First-principles data

HfNiSi4 in Amm2, at 4 GPa by WC (remark: doubtful: it relaxed to a cell whose proportions differ from the given one's by over 8%) → atomic volume 14 A^3/atom
Ga₂AlAs₃ in Imm2, no. 44 by HSE06@PBE → computed band gap 1.7 eV
NbS in P6̄m2, no. 187 by PBEsol → DOS within ~0.2 eV of E_F 0.595 states/eV per atom, average Fermi velocity 5.865 10⁵ m/s, Voigt–Reuss–Hill shear modulus 108.5 GPa, E_VRH 275.6 GPa, stiffness matrix element C11 304.4 GPa, stiffness matrix element C12 123.6 GPa
W₂Ta in I4/mmm, no. 139 by PBE (remark: doubtful: it includes the strain energy of another functional's geometry) → ΔH_f -0.1 eV per atom